Simulation summary

PBEsol+SOC predicts that tetragonal Ni2UP2 (I4/mmm) (ε_[110] = +2.25%, uniaxial) has a total magnetic moment per atom of 0.3 μ_B/atom. SCAN predicts that monoclinic manganese tungstate (P2/c) has a total magnetic moment per atom of 0.8 μ_B/atom. PBEsol+SOC gives hexagonal GdCsO<sub>2</sub> (P6<sub>3</sub>/mmc) a total magnetic moment per atom of 1.7 μ_B/atom. r²SCAN predicts that rhombohedral AlCrGaInO<sub>6</sub> (R3) (collinear up-up-down state) has a total magnetic moment per atom of 0.1 μ_B/atom. GGA-PBEsol predicts that Ni2Pd8Ga (C2/m) (spins ferromagnetic) has a total magnetic moment per atom of 0.3 μ_B/atom. r²SCAN predicts that orthorhombic Co<sub>5</sub>Ge<sub>3</sub> (Cmmm) ((010) plane strained biaxially by +1.2%) has a total magnetic moment per atom of 0.3 μ_B/atom. GGA-PBEsol gives tetragonal NiRb<sub>3</sub>O<sub>2</sub> (P4<sub>2</sub>/mnm) (FM state) a total magnetic moment per atom of 0.2 μ_B/atom. r²SCAN predicts that monoclinic CuAg<sub>3</sub>Co<sub>3</sub> (Cm) has a total magnetic moment per atom of 0.8 μ_B/atom.